HfZrO4 in P21, Ca on Zr's site, an ordered alloy, in the growth that favours it most, with chemical potentials relative to the elements of -5.74 eV for Ca and -9.04 eV for Zr
functional: r2SCAN with HSE06 band edges + a polaron self-interaction correction
remark: not checked against measurements
formation energy with Fermi level at valence band top (charge -1): 4.39 eV

Al7BN8 in Cm, C(Al) defect, chemically ordered alloy, 4b position with a first shell of 4 N at a mean radius of 1.90 Å, growth most favourable to this defect, μ − μ_element = 0 eV for C and -2.23 eV for Al
functional: r2SCAN with HSE06 band edges
remark: the host itself is unstable; the chemical potentials are unsure; not checked against measurements
formation energy with Fermi level at valence band top (charge 0): 4.89 eV
formation energy with Fermi level at valence band top (charge -2): 12.75 eV

rutile GeO2 in P42/mnm, interstitial N, in the growth that favours it most, with chemical potentials relative to the elements of -1.03 eV for N
functional: r2SCAN with HSE06 band edges
remark: a lower state may be missing; not checked against measurements
formation energy with Fermi level at valence band top (charge +3): 2.79 eV

SnZn2O4 in P4122, Mo(Zn) defect, 4a site, 6-fold coordinated by O, average neighbour distance 2.13 Å, at the chemical potentials giving the lowest formation energy, μ_Mo = -0.86 eV and μ_Zn = -0.48 eV referenced to the elements
functional: r2SCAN with HSE06 band edges
remark: a lower state may be missing; not checked against measurements
formation energy with Fermi level at valence band top (charge +2): -4.16 eV
formation energy with Fermi level at valence band top (charge +1): -1.84 eV
formation energy with Fermi level in mid gap: -0.88 eV

GaAl3P4 in P-43m, W on Ga's site, an ordered alloy, in the growth that favours it most, with chemical potentials relative to the elements of 0 eV for W and -0.21 eV for Ga
functional: r2SCAN with HSE06 band edges
remark: not checked against measurements
formation energy with Fermi level at valence band top (charge +2): 1.63 eV
formation energy with Fermi level at valence band top (charge +1): 1.72 eV
formation energy with Fermi level at valence band top (charge 0): 3.33 eV
formation energy with Fermi level at valence band top (charge -1): 5.49 eV
formation energy with Fermi level at valence band top (charge -2): 8.44 eV
formation energy with Fermi level in mid gap: 2.87 eV

Si2CN4 in Aea2, Y on C's site, with chemical potentials relative to the elements of -5.13 eV for Y and 0 eV for C
functional: r2SCAN with HSE06 band edges
remark: the host itself is unstable; the chemical potentials are unsure; not converged with the cell's size; not checked against measurements
formation energy with Fermi level at valence band top (charge +2): 2.21 eV
formation energy with Fermi level at valence band top (charge +1): 3.89 eV
formation energy with Fermi level at valence band top (charge 0): 5.71 eV
formation energy with Fermi level at valence band top (charge -1): 8.45 eV

MgZnO2 in Pmc21, B on O's site, an ordered alloy, on the 2a site with 2 Mg + 2 Zn neighbours at a mean 1.98 Å, in the growth that favours it most, with chemical potentials relative to the elements of -2.01 eV for B and -3.28 eV for O
functional: r2SCAN with HSE06 band edges + a hydrogenic model with r2SCAN's band mass
remark: the host itself is unstable; the chemical potentials are unsure; not checked against measurements
formation energy with Fermi level at valence band top (charge 0): 6.63 eV

ordered AlSb0.5As0.5 in P-4m2, Fe(i) defect, chemically ordered alloy, growth conditions giving the lowest formation energy, Δμ(Fe) = -0.1 eV with respect to elemental Fe
functional: r2SCAN+rVV10 with HSE06 band edges
remark: a lower state may be missing; not checked against measurements
formation energy with Fermi level at valence band top (charge +2): 1.17 eV
formation energy with Fermi level at valence band top (charge +1): 1.14 eV
formation energy with Fermi level at valence band top (charge 0): 2.25 eV
formation energy with Fermi level in mid gap: 1.80 eV

rhombohedral perovskite AlLaO3, Au(La) defect, μi = μi(pure element) for every species
functional: HSE06
remark: a lower state may be missing; a hybrid suits this metal reservoir poorly; not checked against measurements
formation energy with Fermi level at valence band top (charge +1): 11.33 eV
formation energy with Fermi level at valence band top (charge 0): 11.89 eV

Bi3SbTe6 in R-3m, Au(i) defect, ordered alloy, Δμ_Au = 0 eV relative to the elemental phase
functional: r2SCAN+rVV10 with HSE06 band edges
remark: a lower state may be missing; the defect may not keep this charge in a larger cell; not checked against measurements
formation energy with Fermi level at valence band top (charge +2): 0.82 eV